First-principles data

| crystal | space group | case | theory | remark | DOS near EF (about ±0.2 eV) [states/eV per atom] |
|---|---|---|---|---|---|
| hexagonal Hf4AlC2Te | P-6m2, #187 | - | HSE06 hybrid DFT | - | 0.145 |
| tetragonal Y5Pd4In(1 1 0) surface | P4/mmm, #123 | 4.9 Å film | r2SCAN meta-GGA | doubtful | 0.622 |